Computed values

r²SCAN gives Ru at the Σ3 (111)[1-10] symmetric tilt grain boundary in fcc Cu (substituting for Cu on the boundary plane, one solute atom per 0.66 nm²) (remark: this method missed its lab check) a segregation energy ΔE_seg from a bulk Cu substitutional site (negative if bound) of 0.06 eV. r²SCAN predicts that Pd at the coincidence-site-lattice (CSL) interface of Cu(111) and trigonal Ta2N(0001) with Ta termination (solute replacing Cu, d = 3.2 Å from the interface plane, solute density 1/0.72 nm⁻², coincidence cell 13:9, twist 13.9°, ε(Ta2N) = -1.2%, -1.2%) (remark: not checked against measurements; an idealized interface, with no sites tried inside the Ta2N) has a segregation energy ΔE_seg from a bulk Cu substitutional site (negative if bound) of -0.05 eV. PBEsol predicts that Ta at the Cu(111)/TiN(111) coincidence interface with N-terminated TiN (area per solute 0.66 nm², supercell with 4:3 surface cells, rotation angle 30°, in-plane strains in TiN of -2.4% and -2.4%) (remark: not checked against measurements; an idealized interface, with no sites tried inside the TiN; the two sides sheared, so it depends on the coverage) has an energy change on moving the solute from a substitutional site in bulk Cu to the most stable segregation site of -2.68 eV. r²SCAN gives magnesium at the coincidence-lattice interface of copper (111) with the oxygen-terminated (0001) face of α-quartz SiO2 (on the highest-compression Cu site, 1 solute per 0.66 nm², 4:1 surface-cell ratio, 0° in-plane rotation, SiO2 under 2.8% and 2.8% strain) (remark: not checked against measurements; an idealized interface, with no sites tried inside the SiO2) a segregation energy ΔE_seg from a bulk Cu substitutional site (negative if bound) of 0.02 eV. r²SCAN gives Bi at the Cu/α-Al2O3 coincidence phase boundary, (111) plane of Cu against the Al-terminated (0001) plane of α-Al2O3 (area per solute 0.72 nm², supercell with 13:4 surface cells, rotation angle 13.9°, in-plane strains in Al2O3 of -4.2% and -4.2%) (remark: not checked against measurements; an idealized interface, with no sites tried inside the Al2O3; the cell's two interfaces act on each other across the thin layer) an energy change on moving the solute from a substitutional site in bulk Cu to the most stable segregation site of -1.48 eV. RPBE predicts that zinc at the coincidence-lattice interface of copper (111) with the (0001) face of β-phase Si3N4 (area per solute 0.50 nm², supercell with 9:1 surface cells, rotation angle 0°, in-plane strains in Si3N4 of -0.3% and -0.3%) (remark: not checked against measurements; an idealized interface, with no sites tried inside the Si3N4) has an energy change on moving the solute from a substitutional site in bulk Cu to the most stable segregation site of -0.12 eV. r²SCAN gives F at the Cu/TaN coincidence phase boundary, (111) plane of Cu against the Ta-terminated (0001) plane of WC-type TaN (preferred interstitial site, one solute in every 0.66 nm², 4:3 surface cells coincident, 30° twist, TaN lattice strained by -0.6% and -0.6%) (remark: not checked against measurements; an idealized interface, with no sites tried inside the TaN; the two sides sheared, so it depends on the coverage) a segregation energy ΔE_seg from a bulk Cu substitutional site (negative if bound) of -0.45 eV. r²SCAN gives interfacial Ru at coincident Cu(111)/Ti(0001) (substituting on the most open Cu site, one solute atom per 0.66 nm², matched at 4:3 surface cells, rotated by 30°, Ti strained by -0.6% and -0.6%) (remark: not checked against measurements; an idealized interface, with no sites tried inside the Ti) a segregation energy ΔE_seg from a bulk Cu substitutional site (negative if bound) of -1.17 eV.